Computed values

Calculations on an O atom (bonded to 1 In, 1 Ga and 2 Zn; to 1 In and 3 Zn without the defect; 3.68 Å from the defect) at an O vacancy holding two H (charge +2; as one H on metal and a hydroxyl; the missing O was bonded to 1 In and 2 Ga; nearest metals Ga at 1.9 Å, Ga at 2.1 Å, In at 2.3 Å, Zn at 2.9 Å and Zn at 3.1 Å) in amorphous form of InGaZnO₄ with DFT (r2SCAN) (remark: not checked against measurements; a learned potential made the glass; includes a lasting rearrangement of the glass; without the cell's charged background, about 0.2 eV higher per unit of positive charge; with the core hole its sign may differ) yield an initial-state O 1s binding-energy shift (relative to its element's mean in the defect-free film) of -0.12 eV and an initial-state O 1s binding-energy shift (relative to the same atom without the defect) of 0.10 eV. Calculations on an O atom (bonded to 2 In and 1 Ga; 2.92 Å from the defect) at an O vacancy holding one H (charge +1; as H on metal; the missing O was bonded to 1 In, 1 Ga and 1 Zn; nearest metals Ga at 1.8 Å, In at 2.1 Å, Zn at 2.4 Å, In at 3.2 Å and Zn at 3.3 Å) in amorphous In-Ga-Zn-O (In:Ga:Zn = 4:2:3) with DFT (r2SCAN) (remark: not checked against measurements; a learned potential made the glass; without the cell's charged background, about 0.2 eV higher per unit of positive charge; with the core hole its sign may differ) yield an initial-state O 1s binding-energy shift (relative to its element's mean in the defect-free film) of 0.27 eV and an initial-state O 1s binding-energy shift (relative to the same atom without the defect) of 0.21 eV. Calculations on an O atom (bonded to 4 Zn; 3.66 Å from the defect) at an O vacancy holding one H (charge -1; as H on metal; the missing O was bonded to 4 Zn; nearest metals Zn at 1.4 Å, Zn at 1.6 Å, Zn at 1.8 Å, Zn at 2.2 Å and Zn at 3.6 Å) in amorphous Ga-Zn oxide (Ga:Zn = 1:5) with DFT (r2SCAN) (remark: not checked against measurements; a learned potential made the glass; metals trap two of the electrons, and in HSE06 such forms are almost never as stable as charge +1; without the cell's charged background, about 0.2 eV higher per unit of positive charge; with the core hole its sign may differ) yield an initial-state O 1s binding-energy shift (relative to its element's mean in the defect-free film) of -0.64 eV and an initial-state O 1s binding-energy shift (relative to the same atom without the defect) of -0.07 eV. With DFT (r2SCAN), we obtain for an O atom (bonded to 2 In and 1 Zn; 3.04 Å from the defect) at an O vacancy (charge 0; the missing O was bonded to 1 Ga and 3 Zn; nearest metals Zn at 1.5 Å, Zn at 1.6 Å, Zn at 1.6 Å, Ga at 2.7 Å and In at 3.5 Å) in amorphous In-Ga-Zn-O (In:Ga:Zn = 1:2:1) (remark: not checked against measurements; a learned potential made the glass; with the core hole its sign may differ) an initial-state O 1s binding-energy shift (relative to its element's mean in the defect-free film) of -0.12 eV and an initial-state O 1s binding-energy shift (relative to the same atom without the defect) of -0.08 eV. Calculations on an O atom (bonded to 2 In and 2 Zn; 2.97 Å from the defect) at interstitial H (charge -1; as H on metal; nearest metals In at 1.9 Å, In at 1.9 Å, In at 2.8 Å, Zn at 3.0 Å and Zn at 3.2 Å) in amorphous In-Ga-Zn oxide (In:Ga:Zn = 5:1:6) with DFT (r2SCAN) (remark: not checked against measurements; a learned potential made the glass; usually not the lowest form at this charge; without the cell's charged background, about 0.2 eV higher per unit of positive charge; with the core hole its sign may differ) yield an initial-state O 1s binding-energy shift (relative to its element's mean in the defect-free film) of 0.04 eV and an initial-state O 1s binding-energy shift (relative to the same atom without the defect) of -0.27 eV. Calculations on an O atom (bonded to 1 In and 3 Zn; to 2 In and 2 Zn without the defect; 3.39 Å from the defect) at interstitial H (charge -1; as a hydroxyl; nearest metals Zn at 2.4 Å, Zn at 2.5 Å, In at 2.5 Å, In at 2.9 Å and In at 3.3 Å) in amorphous In-Ga-Zn-O (In:Ga:Zn = 5:1:3) with DFT (r2SCAN) (remark: not checked against measurements; a learned potential made the glass; it may ionize in a larger cell; metals trap two of the electrons, and in HSE06 such forms are almost never as stable as charge +1; includes a lasting rearrangement of the glass; without the cell's charged background, about 0.2 eV higher per unit of positive charge; with the core hole its sign may differ) yield an initial-state O 1s binding-energy shift (relative to its element's mean in the defect-free film) of 0.02 eV and an initial-state O 1s binding-energy shift (relative to the same atom without the defect) of -0.04 eV. With DFT (r2SCAN), we obtain for an O atom (neighbours Zn at 1.97 Å (which has 4 O), Zn at 1.99 Å (4 O), Ga at 2.06 Å (5 O), Zn at 2.11 Å (5 O); 2.62 Å from the defect) at an O vacancy (charge +2; the missing O was bonded to 4 Zn; nearest metals Zn at 2.2 Å, Zn at 2.6 Å, Zn at 3.0 Å, Ga at 3.1 Å and Zn at 3.2 Å) in amorphous Ga-Zn-O with Ga:Zn = 1:2 (remark: not checked against measurements; a learned potential made the glass; without the cell's charged background, about 0.2 eV higher per unit of positive charge; with the core hole its sign may differ) an initial-state O 1s binding-energy shift (relative to its element's mean in the defect-free film) of 0.24 eV and an initial-state O 1s binding-energy shift (relative to the same atom without the defect) of 0.60 eV. With DFT (r2SCAN), we obtain for an O atom (bonded to 3 In; to 4 In without the defect; 3.96 Å from the defect) at an O vacancy (charge +2; the missing O was bonded to 2 In and 1 Ga; nearest metals In at 2.1 Å, Ga at 2.5 Å, In at 2.6 Å, In at 3.2 Å and In at 3.3 Å) in amorphous In-Ga oxide (In:Ga = 1:1) (remark: not checked against measurements; a learned potential made the glass; includes a lasting rearrangement of the glass; without the cell's charged background, about 0.2 eV higher per unit of positive charge; with the core hole its sign may differ) an initial-state O 1s binding-energy shift (relative to its element's mean in the defect-free film) of -0.49 eV and an initial-state O 1s binding-energy shift (relative to the same atom without the defect) of -0.51 eV. Calculations on an O atom (bonded to 4 In; 3.99 Å from the defect) at an O vacancy holding two H (charge 0; as two H on metals; the missing O was bonded to 1 In and 2 Ga; nearest metals Ga at 1.9 Å, Ga at 2.0 Å, In at 2.3 Å, In at 3.2 Å and Ga at 3.2 Å) in amorphous In-Ga oxide (In:Ga = 3:1) with DFT (r2SCAN) (remark: not checked against measurements; a learned potential made the glass; with the core hole its sign may differ) yield an initial-state O 1s binding-energy shift (relative to its element's mean in the defect-free film) of -0.26 eV and an initial-state O 1s binding-energy shift (relative to the same atom without the defect) of 0.06 eV. With DFT (r2SCAN), we obtain for an O atom (bonded to 1 Ga and 2 Zn; 3.30 Å from the defect) at an O vacancy (charge 0; the missing O was bonded to 2 In and 2 Zn; nearest metals In at 1.8 Å, In at 2.2 Å, Zn at 2.4 Å, Zn at 3.0 Å and Zn at 3.4 Å) in amorphous In-Ga-Zn-O (In:Ga:Zn = 1:1:4) (remark: not checked against measurements; a learned potential made the glass; it may ionize in a larger cell; with the core hole its sign may differ) an initial-state O 1s binding-energy shift (relative to its element's mean in the defect-free film) of -0.13 eV and an initial-state O 1s binding-energy shift (relative to the same atom without the defect) of -0.01 eV. Calculations on an O atom (bonded to 2 In, 1 Ga and 1 Zn; 3.57 Å from the defect) at an O vacancy holding two H (charge 0; as two H on metals; the missing O was bonded to 3 In; nearest metals In at 2.0 Å, In at 2.2 Å, In at 2.5 Å, Zn at 2.6 Å and In at 3.6 Å) in amorphous In-Ga-Zn oxide (In:Ga:Zn = 3:1:1) with DFT (r2SCAN) (remark: not checked against measurements; a learned potential made the glass; with the core hole its sign may differ) yield an initial-state O 1s binding-energy shift (relative to its element's mean in the defect-free film) of 0.03 eV and an initial-state O 1s binding-energy shift (relative to the same atom without the defect) of 0.09 eV.